Simulation summary

Q: What does mBJ give for tin tetrafluoride (C2/c) (under an applied pressure of 3 GPa)?
A: The calculated min. direct gap is 5.593 eV.

Task: estimate the LDA result for AlSnSb (P-3m1) (on the lattice of AlGeSb).
Answer: calculated min. direct gap 0.935 eV

Q: What does evGW0@r2SCAN give for Hf1 S1 Se5 Sn2 (P3m1)?
A: The calculated min. direct gap is 1.790 eV.

Task: estimate the evGW0@r2SCAN result for Al4 Ba1 Pb1 Se4 Te4 (C222) (constrained to the BaCaAl₄Se₄Te₄ lattice).
Answer: calculated min. direct gap 2.845 eV and optical transition energy (median) 5.489 eV

Task: estimate the MS2 result for MgPb3Se2Te2 (R3m).
Answer: calculated min. direct gap 0.781 eV

Task: estimate the HSE06 result for Mg3 Pb1 Se2 Te2 (Fmm2).
Answer: calculated min. direct gap 2.514 eV and harmonic average of the effective mass of holes over crystal directions 0.780 m_e

Task: estimate the evGW@r2SCAN result for RbLiSnF₆ (rubidium lithium tin fluoride) (P312).
Answer: calculated min. direct gap 11.66 eV

Q: What does r2SCAN+D3(BJ) give for Ga1 S1 Se1 (Pmna)?
A: The calculated min. direct gap is 2.381 eV.

Q: What does DD-r2SCANH give for C₈H₈BrNO₂ (P2₁)?
A: The calculated min. direct gap is 5.120 eV.

Q: What does mBJ give for Cd7 Mg1 Se1 Te7 (Pmm2)?
A: The calculated min. direct gap is 1.798 eV.

Task: estimate the HSE06 result for Ba₃ZrTi₂O₉ (barium zirconium titanium oxide) (Amm2) (-1% (001) biaxial strain).
Answer: calculated min. direct gap 3.683 eV

Task: estimate the PBEsol result for ZnAl4As4S (R3m) (-3.6% biaxial strain in the (0001) plane).
Answer: calculated min. direct gap 1.203 eV

Task: estimate the revM11 result for Ag₂HfSe₃ (silver hafnium selenide) (Cmc2₁).
Answer: calculated min. direct gap 5.820 eV

Task: estimate the PBEsol result for Ga2 Ge1 Mg1 N4 (Pmm2) (constrained to the MgGa₂SnN₄ lattice).
Answer: calculated min. direct gap 0.587 eV

Q: What does LDA give for SeO3 (Cmcm) (at 1 GPa)?
A: The calculated min. direct gap is 2.045 eV.

Q: What does HSE06 give for CsSr₂BiO₅ (cesium strontium bismuth oxide) (Immm) (constrained to the RbSr₂BiO₅ lattice)?
A: The calculated min. direct gap is 3.001 eV.

Task: estimate the DSH result for PbZn2O3 (Immm) (on the lattice of BaZn2O3).
Answer: calculated min. direct gap 3.374 eV

Q: What does HSE06 give for Rb2LaYO4 (P2/m) (on the lattice of K2LaYO4)?
A: The calculated min. direct gap is 4.543 eV and the optical transition energy (median) is 11.35 eV.

Task: estimate the HSE12 result for BaCaTi₂O₆ (barium calcium titanium oxide) (Pmm2) (constrained to the BaSrTi₂O₆ lattice).
Answer: calculated min. direct gap 4.468 eV

Q: What does TM give for BeCdHgSe₃ (beryllium cadmium mercury selenide) (Cm)?
A: The calculated min. direct gap is 0.776 eV.

Q: What does RS-DDH give for BaSr₃O₈ (barium strontium oxide) (Fmmm) (under uniaxial strain of -3% in the [001] direction, other dimensions fixed)?
A: The calculated min. direct gap is 5.359 eV.

Q: What does r2SCAN give for Mg₂ZnO₃ (magnesium zinc oxide) (P-3m1)?
A: The calculated min. direct gap is 3.975 eV.

Q: What does HLE17 give for AgZnGaS₃ (silver zinc gallium sulfide) (Cm) (+2% (001) biaxial strain)?
A: The calculated min. direct gap is 1.591 eV.

Task: estimate the HSE06 result for Mg₂PbZnTe₄ (magnesium lead zinc telluride) (Cm).
Answer: calculated min. direct gap 2.208 eV and harmonic average of the effective mass of holes over crystal directions 0.529 m_e